| formula | case | method | ¹⁴N isotropic hyperfine coupling constant [MHz] | ¹⁴N dipolar HFCC A_dip (A∥ = A_iso + 2A_dip) [MHz] | ¹⁴N nuclear quadrupole coupling constant [MHz] | electric field gradient asymmetry parameter | local spin population from Voronoi analysis [electrons] | atomic p spin population ρp (PAW sphere) [electrons] |
|---|---|---|---|---|---|---|---|---|
| 2H-aluminum nitride | point defect Ir_Al, charge 0, spin 1, about C3v symmetry, nucleus: N with 3 Al at 1.90 Å and 1 Ir at 2.06 Å, 2.06 Å from the atom with the most spin | HSE | -0.62 | -0.82 | 3.19 | 0.00 | 0.029 | 0.004 |